Calculated properties

According to HSE06, Cl₄HgK₂ (#12) has a calculated E_g (direct) of 4.195 eV.